PET-OMat-S+D3(BJ) (machine-learned potential) run on GeSSe (P21/c) finished: polycrystalline shear modulus in the Voigt-Reuss-Hill approximation = 9.88 GPa, Young's modulus (Voigt–Reuss–Hill average) = 25.03 GPa, Hill-averaged Poisson ratio = 0.267
r2SCAN meta-GGA run on MgCaS2O8 (P-3m1), Cu substituting for Mg (Cu(Mg)), 1/6 substitution finished: substitutional energy = 6.24 eV
SevenNet-l3i5 (machine-learned potential) run on orthorhombic perovskite yttrium indium oxide finished: polycrystalline shear modulus in the Voigt-Reuss-Hill approximation = 52.57 GPa, Young's modulus (Voigt–Reuss–Hill average) = 140.7 GPa, Hill-averaged Poisson ratio = 0.338
MS0 run on AgBa2SbO6 (I4/m), (1 0 0) surface, slab thickness = 8.4 Å finished: EA = 5.01 eV
HSE06 hybrid DFT run on CuScSe2 (C2/m), (1 1 0) surface, slab thickness = 11.1 Å finished: mean nearest-neighbour distance = 2.442 Å, slab thickness between the outermost nuclei = 10.54 Å, minimum interatomic distance = 2.359 Å
r2SCAN+D3(BJ) run on ZnLiCl3 (C2/m), neutral Cl interstitial (Cl(i)), 30-site supercell finished: total spin moment m_s of the cell = 1 μ_B, maximum local spin moment = 0.473 μ_B
OFR2 run on ZnCuAuHf (F-43m) finished: computed energy band gap = 0.00 eV
PBEsol+SOC run on NdNaSe2 (R-3m), (11-20) surface, slab thickness = 4.2 Å finished: surface energy = 0.62 J m⁻²
HSE06 hybrid DFT run on Mn3Ge (P63/mmc), (10-11) surface, slab thickness = 9.0 Å (remark: doubtful: it includes the strain energy of another functional's geometry) finished: surface energy = 1.18 J m⁻²
HSEsol run on ordered RbAuSe0.5Te0.5 (Amm2), (0 1 0) surface, slab thickness = 3.5 Å (remark: doubtful: the cells may differ in a second way, such as a distortion that only some of them made, so their differences needn't come from the stated change) finished: computed direct band gap = 2.190 eV
DFT (PBEsol) run on Sn5GeSe6 (C2/m), neutral Se monovacancy (V(Se)) (site 1 of 2), 36-site supercell finished: computed E_LUMO − E_HOMO = 0.000 eV
BEEF-vdW run on Ni8Y3Mg (Cm), neutral Y monovacancy (V(Y)) (next to 12 Ni and 4 Y), supercell size: 36 atoms, reference: pure elements (remark: doubtful: it includes the strain energy of another functional's geometry) finished: E_form = 1.05 eV
PET-OMat-S (machine-learned potential) run on Pd2Sn4Sb (R-3m), neutral Sn vacancy (4-fold site), 28-atom cell, from the pure elements finished: E_form = 0.53 eV
DFT (PBEsol) run on In3AuLa (Fmm2) finished: volume = 24.7 Å^3/atom
HSE06 hybrid DFT run on CoRaO6At (P312), (11-20) surface, slab thickness = 5.2 Å finished: computed energy band gap = 2.51 eV
MACE-MPA-0 (machine-learned potential) run on VSc2C2 (C2/c) finished: wavenumber of the lowest-lying optical phonon at the Brillouin zone centre (negative if imaginary) = 125.6 cm^-1
r2SCAN meta-GGA run on NiMgCaGe2 (I-4m2), Zr substituting for Ca (Zr(Ca)), 1/5 substitution finished: substitutional energy = 0.26 eV
r2SCAN+SOC run on Ir3Ti2Ca (P4/mmm), neutral Ca interstitial (Ca(i)), supercell size: 54 atoms, reference: pure elements (remark: doubtful: it includes the strain energy of another functional's geometry) finished: E_form = 5.77 eV
r2SCAN meta-GGA run on Hf4FeZn3 (P4/mmm), neutral Fe vacancy, 32-atom cell finished: density of states within about 0.4 eV of the Fermi energy = 0.499 states/eV per atom, spin polarization near the Fermi level = 12.13 %, total spin moment m_s of the cell = 0.453 μ_B, maximum local spin moment = 1.578 μ_B
r2SCAN meta-GGA run on BaPdAgZn, (11-20) film, about 9 Å thick, with Mg for the outermost Ag finished: electron work function = 2.89 eV
BEEF-vdW run on ordered LaNiGe0.5Si0.5 (P-6m2), (11-20) surface, slab thickness = 6.1 Å finished: density of states within about 0.2 eV of the Fermi energy = 1.198 states/eV per atom
DFT (PBEsol) run on AlZnLa (C2/m), (1 1 0) surface, slab thickness = 3.9 Å finished: computed energy band gap = 0.00 eV
HSE06 hybrid DFT run on Tl2S2Te (Cmc21), (110) surface, 5.9 Å film finished: computed energy band gap = 2.24 eV
GAM run on stannite copper cadmium tin selenide, W substituting for Cu (W(Cu)), 1/8 substitution (remark: doubtful: it includes the strain energy of another functional's geometry) finished: substitutional energy = 3.65 eV
HSE06 hybrid DFT run on Pt2IrBa6 (R-3), Cu substituting for Ir (Cu(Ir)), 1/4 substitution finished: density of states within about 0.4 eV of the Fermi energy = 0.565 states/eV per atom
HSE06 hybrid DFT run on Ni2PdPtFe2 (P4/mmm), (1 1 0) surface, slab thickness = 11.1 Å (remark: doubtful: the cells may be in different spin or electronic states, so their differences needn't come from the stated change) finished: maximum local spin moment = 3.470 μ_B
r2SCAN meta-GGA run on In2MnGeO6 (R3) finished: maximum local spin moment = 4.291 μ_B
DFT (PBEsol) run on Al5Ga3N7P (P3m1), Sc substituting for Al (Sc(Al)) (site 1 of 5), 1/15 substitution finished: substitutional energy = -0.43 eV
r2SCAN+SOC run on MoTi3C3N (R3m), (11-20) surface, slab thickness = 4.5 Å (remark: doubtful: it includes the strain energy of another functional's geometry) finished: surface energy = 3.39 J m⁻²
DFT-LDA run on Zn2HgCd3Te6 (P3m1), neutral Hg antisite on the Te site (Hg(Te)) (site 4 of 6), 36-site supercell finished: total spin moment m_s of the cell = 0.099 μ_B, maximum local spin moment = 0.026 μ_B
MS-PBEl run on GaYb (Pm-3m), (1 1 0) surface, slab thickness = 10.0 Å (remark: doubtful: it includes the strain energy of another functional's geometry) finished: surface energy = 0.79 J m⁻²
TASK run on GaSe2 (P-1) finished: computed energy band gap = 1.25 eV